DFT results

Q: What does r2SCAN give for Pd6BiSb (Pmma)?
A: The compression modulus is 148 GPa.

Q: What does r2SCAN give for the (110) surface of HfVTc (Imma)?
A: The γ_surf is 3.02 J/m2.

Task: estimate the r2SCAN result for the (10-10) surface of Zr₅AgPb₃ (P6₃/mcm).
Answer: r²SCAN adsorption energy of F -2.701 eV

Q: What does r2SCAN+U give for ZnMnTi₂O₆ (R3)?
A: The heat of formation is -2.72 eV per atom.

Task: estimate the PBEsol result for Hf₂AlC MAX phase (P6₃/mmc).
Answer: magnetic moment per atom 0.00 μB/atom

Task: estimate the r2SCAN+rVV10 result for Cu2CdSiS4 (Pmn21).
Answer: area-weighted mean surface energy from the Wulff construction 0.554 J/m2 and E_f of a 5 nm nanoparticle -0.554 eV per atom

Q: What does HSE06 give for CaGa(HAsO4)(AsO4)·2H2O (P21)?
A: The computed band gap is 5.32 eV.

Task: estimate the r2SCAN+rVV10 result for the (21-31) surface of TiSn₁₅Te₁₆ (Im-3m).
Answer: γ_surf 0.41 J/m2

Task: estimate the r2SCAN result for Ta₂FeAl₃ (Pbcm).
Answer: atomic volume 14.8 Å³ per atom

Task: estimate the r2SCAN result for ordered Ba₀.₅Ca₀.₅Ga₂O₄ (Imm2).
Answer: volumetric mass density 4.97 g cm⁻³, energy above the lowest-energy combination of other phases -9 meV/atom and cohesive energy of the solid 5.20 eV per atom

Q: What does RPBE give for LuAlO3 (Pnma) (compare: mixture)?
A: The RPBE equilibrium volume is 10.48 Å³ per atom and the E_form (GGA-RPBE) is -3.048 eV per atom.

Task: estimate the HSE06 result for corundum-type Mg4Ta2O9 (P-3c1).
Answer: computed min. direct gap 6.03 eV, volumetric mass density 6.20 g cm⁻³ and energy above the lowest-energy combination of other phases -28 meV/atom